formula; symmetry; case; theory; magnetic moment per atom [μB/atom]
Fe8Co5Ni3; P2/m; -; PBE; 2.04
PdNi; R-3m; +2% biaxial strain parallel to (0001); r2SCAN; 0.58
PbV2P4O14; P-1; keeping the CdV2P4O14 lattice; PBE; 0.19
CeNO4; Cmcm; uniaxial strain ∥ [100]: -1.5%; PBE; 0.17